Simulation summary

CSe2 (P42/mnm) by optB86b-vdW (remark: doubtful) → hole effective mass m_h* harmonically averaged over directions 0.975 m0
brookite (TiO2) by optPBE-vdW → hole effective mass m_h* harmonically averaged over directions 1.519 m0; vs measured: TiO2 (anatase, I41/amd): hole mass = 0.8 m_e
C8H6N2S6 (No. 14), external pressure of 1.5 GPa by TASK → hole effective mass m_h* harmonically averaged over directions 1.051 m0
Ge2Sn2STe3 (P4mm) by LDA (VWN) (remark: doubtful: the gap is so narrow that the bands may be inverted) → hole effective mass m_h* harmonically averaged over directions 0.108 m0
Sn3ZnO4 (No. 38) by rVV10 → hole effective mass m_h* harmonically averaged over directions 0.849 m0
Li3TaS3Te (No. 160) by TASK → hole effective mass m_h* harmonically averaged over directions 2.099 m0
AlO (No. 44), (010) plane strained biaxially by -3%, remaining dimensions unchanged by TASK → hole effective mass m_h* harmonically averaged over directions 0.982 m0
La4Cu4O4SSe3 (No. 99), ε_[110] = -0.8%, uniaxial by r²SCAN → hole effective mass m_h* harmonically averaged over directions 0.719 m0, strain energy E_s 0.539 meV atom⁻¹, uniaxial stress (+ tensile, − compressive) -1.133 GPa
Sr4Zr3O10 (No. 139), +3% strain along [100], no Poisson relaxation by TM → hole effective mass m_h* harmonically averaged over directions 1.498 m0
SrCaMgPAs (No. 36), under biaxial strain of +2.4% in the (100) plane by mBEEF → hole effective mass m_h* harmonically averaged over directions 0.525 m0, mean in-plane stress (negative in compression) 2.064 GPa
Lu5CuSe6S2 (No. 160) by GGA-PBEsol → hole effective mass m_h* harmonically averaged over directions 0.797 m0
Zn4S2SeTe (No. 156) by r²SCAN → hole effective mass m_h* harmonically averaged over directions 0.328 m0
Mg3Sc2O6 (No. 160) by GGA-PBEsol → hole effective mass m_h* harmonically averaged over directions 1.307 m0
BaSrHfS4 (No. 65), under biaxial strain of +0.5% in the (001) plane by r2SCAN+SOC (remark: doubtful) → hole effective mass m_h* harmonically averaged over directions 0.890 m0
α-B (No. 166), under biaxial strain of +1.6% in the (11-20) plane by GLLB-SC → hole effective mass m_h* harmonically averaged over directions 0.305 m0; vs measured: unstrained B (β-rhombohedral, R-3m): hole mass = 1.8 m_e
SnS2 (No. 227), external pressure of 3 GPa by MN15-L → hole effective mass m_h* harmonically averaged over directions 0.789 m0
C40H24S2 (No. 2), external pressure of 1 GPa by r2SCAN+D3(BJ) (remark: doubtful) → hole effective mass m_h* harmonically averaged over directions 0.926 m0
ScSbSe3 (P21/m), -0.8% biaxial strain in the (001) plane by rVV10 → hole effective mass m_h* harmonically averaged over directions 0.554 m0, strain energy E_s 0.959 meV atom⁻¹, mean in-plane stress (negative in compression) -0.715 GPa
SrYF5 (No. 123), constrained to the SrLaF5 lattice by r²SCAN (remark: doubtful) → hole effective mass m_h* harmonically averaged over directions 3.651 m0
Ca2Ti2SnO8 (No. 12), ε_[001] = -3%, uniaxial by LDA (remark: doubtful) → hole effective mass m_h* harmonically averaged over directions 2.436 m0
PtN2 (Pa-3), +1.6% biaxial strain in the (001) plane, other dimensions held by TASK (remark: doubtful) → hole effective mass m_h* harmonically averaged over directions 0.217 m0
MgZn3S4 (No. 160) by GGA-PBEsol → hole effective mass m_h* harmonically averaged over directions 0.438 m0
PbCd5S4Se2 (P3m1) by GGA-PBEsol → hole effective mass m_h* harmonically averaged over directions 0.375 m0
AgAlTe2 (No. 33) by TM → hole effective mass m_h* harmonically averaged over directions 0.359 m0
Rb2NiBrCl2I (No. 38) by HSE (remark: doubtful) → hole effective mass m_h* harmonically averaged over directions 1.837 m0
C14H12F12I2N2 (No. 2) by SCAN+rVV10 (remark: doubtful) → hole effective mass m_h* harmonically averaged over directions 6.140 m0
PbHfO3 (Amm2), on the lattice of PbTiO3 by WC → hole effective mass m_h* harmonically averaged over directions 0.437 m0
Sr3Sc2O6 (No. 139), [100]–[001] shear strain: +2.25% by r²SCAN → hole effective mass m_h* harmonically averaged over directions 1.300 m0, strain energy E_s 1.192 meV atom⁻¹, shear stress 1.120 GPa
CsCuSe (P63/mmc), on the lattice of TlCuSe by GGA-PBEsol → hole effective mass m_h* harmonically averaged over directions 0.229 m0, Voigt–Reuss–Hill shear modulus 35.35 GPa, Young's modulus E in the Hill approximation 93.05 GPa, elastic constant C11 134.0 GPa, elastic constant C12 69.09 GPa
Al2SSe2 (No. 109), external pressure of 2 GPa by r²SCAN → hole effective mass m_h* harmonically averaged over directions 0.502 m0
SnSi2O6 (C222), +2.4% biaxial strain in the (001) plane by r²SCAN (remark: doubtful) → hole effective mass m_h* harmonically averaged over directions 2.970 m0
C3H9In (No. 86), external pressure of 1.5 GPa by rVV10 (remark: doubtful) → hole effective mass m_h* harmonically averaged over directions 1.533 m0